Simulation summary

Within at 0 K, r²SCAN, Al(IO₃)₃ (P6₃) is found to have a largest linear electro-optic coefficient at constant strain of 9.84 pm/V, a clamped n³r along the optimal direction of 69.1 pm/V and a maximum clamped EO figure of merit n³r/εr (εr in the field direction) of 9.73 pm/V.
Ca₄LaO(BO₃)₃ (Cm) was studied in at 0 K, r²SCAN, where its largest linear electro-optic coefficient at constant strain equals 2.46 pm/V, its clamped n³r along the optimal direction equals 13.3 pm/V and its maximum clamped EO figure of merit n³r/εr (εr in the field direction) equals 1.26 pm/V.